PaTaC2 [Pnma], (110) surface by r2SCAN meta-GGA -> WF 3.4 eV